crystal & space group & case & functional & remark & result \\
\hline
monoclinic InGaZnO4 (IGZO) & P2/m, #10 & Mg_Zn–Li_Zn pair, Ga and Zn ordered in rows, charge +1, spin 1, about Cs symmetry, nucleus: Ga with 5 O at 1.87 to 2.12 Å, 1.92 Å from the atom with the most spin, mean of 2 alike & r2SCAN on HSE06 geometries & - & e²qQ/h for ⁶⁹Ga 10.1 MHz; Voronoi spin population of the atom -0.011 electrons \\
tetragonal NbP (niobium phosphide) & I4_1md, #109 & free-standing (100) nanofilm (thickness 1.84 nm), number of atomic layers N = 11 & PBEsol on rescaled r2SCAN geometries & functionals differ widely on its moments & electronic density of states at the Fermi energy, N(E_F) 0.220 states/(eV atom) \\
Si2N2O & Cmc21 & C on N's site next to P on Si's site, charge +1, spin 1/2, about C1 symmetry, nucleus: O with 2 Si at 1.61 to 1.63 Å, 2.79 Å from the atom with the most spin & PBEsol on HSE06 geometries & - & isotropic part of the ¹⁷O hyperfine tensor 0.58 MHz; axial component of the ¹⁷O hyperfine tensor, (A∥ − A_iso)/2 -3.40 MHz; electric quadrupole interaction constant eQV_zz/h of O-17 -4.85 MHz; Voronoi spin population of the atom 0.019 electrons \\
F on S's site in free-standing monolayer MoSSe (Janus 2H) & - & - & DFT-HSE06 & - & highest stable charge state 1 e; lowest stable charge state 0.00 e \\
amorphous mixed oxide of indium, gallium and zinc in the atomic proportions 2:1:3 & - & In atom (bonded to 4 O and 1 H; to 5 O without the defect; 1.91 Å from the defect) at an O vacancy holding one H (charge +1; as H on metal; the missing O was bonded to 1 In and 2 Zn; nearest metals Zn at 1.8 Å, In at 2.0 Å, Zn at 2.6 Å, Zn at 3.4 Å and Zn at 3.4 Å) & DFT-r2SCAN & such values missed their lab check, which had only other elements; a learned potential made the glass & C_Q(¹¹⁵In) -310 MHz; asymmetry parameter η of the electric field gradient tensor 0.61 \\
sphalerite-type AlN with Ga and La occupying 8.33% and 8.33% of the cation sublattice, respectively & - & σ = 0, single SQS configuration, Al40Ga4La4N48 & DFT-PBEsol & not checked against measurements & cell parameter a 4.480 Å \\
oxygen-doped 2H-MoS2 (P63/mmc) at a doping concentration of 2.3×10²¹ cm⁻³ (6.25% of S sites) & - & bulk layered host at its undoped r2SCAN+rVV10 lattice constants, regularly spaced neutral dopants, without spin-orbit effects & r2SCAN on r2SCAN+rVV10 geometries & the same calculation in HSE06 missed its lab check; other states lie between the host-like edges & calculated doping-induced band gap change between the host-like band edges 0.003 eV \\
Ga2O3 (amorphous) & - & one Ne atom, lowest-energy interstitial site of one cell, centre 2.41 Å from the nearest pristine host atom, shortest contact with the host Ne···O 2.54 Å, static configuration & r2SCAN+rVV10 & a learned potential made the glass & net Bader charge of the neon atom -0.04 e; maximum atomic displacement of the glass 0.13 Å; strain energy stored in the glass 0.05 eV \\
single interstitial Mg atom in a-W50Si20N30 & - & relaxed from the largest voids, site-averaged & RPBE on r2SCAN geometries & not checked against measurements; a learned potential made the glass; the glass settled further at some sites & solution energy relative to bulk Mg -0.18 eV \\
baddeleyite (zirconium oxide) & - & O_i–Hf_Zr pair, charge +1, spin 1/2, about C1 symmetry, nucleus: O with 1 Hf at 2.05 Å, 2 Zr at 2.09 to 2.15 Å and 1 O at 2.32 Å, 2.32 Å from the atom with the most spin & PBEsol on HSE06 geometries & this charge is never the stable one & isotropic part of the ¹⁷O hyperfine tensor -15.6 MHz; axial component of the ¹⁷O hyperfine tensor, (A∥ − A_iso)/2 -17.3 MHz; electric quadrupole interaction constant eQV_zz/h of O-17 1.10 MHz; Voronoi spin population of the atom 0.108 electrons \\
amorphous InGaO_x (In/Ga = 2/1) & - & O atom (bonded to 3 In and 1 Ga at 1.95 to 2.43 Å), pristine, quenched model 5 & DFT-r2SCAN & such values missed their lab check; a learned potential made the glass; the sign means little, as η is near 1 & nuclear quadrupole coupling constant C_Q of ¹⁷O -2.13 MHz; asymmetry parameter η of the electric field gradient tensor 0.91 \\
amorphous InZnO_x (In/Zn = 1/3) & - & Zn atom (bonded to 4 O; 2.92 Å from the defect) at interstitial H (charge -1; as a hydroxyl; nearest metals Zn at 2.5 Å, Zn at 2.6 Å, Zn at 2.7 Å, Zn at 2.7 Å and In at 2.9 Å) & DFT-r2SCAN & such values missed their lab check; a learned potential made the glass; it may ionize in a larger cell; metals trap two of the electrons, and in HSE06 such forms are almost never as stable as charge +1; includes a lasting rearrangement of the glass; the sign means little, as η is near 1 & ⁶⁷Zn NMR quadrupolar coupling parameter C_Q 22.5 MHz; asymmetry parameter η of the electric field gradient tensor 0.95 \\